Simulation summary

We ran LAK on r2SCAN geometries on an O atom (bonded to 1 In and 2 Zn; to 1 In and 3 Zn without the defect; 3.65 Å from the defect) at interstitial H (charge +1; as a hydroxyl; nearest metals Zn at 2.7 Å, Zn at 2.7 Å, Zn at 2.7 Å, Zn at 3.5 Å and In at 3.8 Å) in amorphous InGaZnO4 of low density (5.24 g/cm³) (remark: such values missed their lab check; a learned potential made the glass) and found that its NQCC C_Q for ¹⁷O is 3.82 MHz.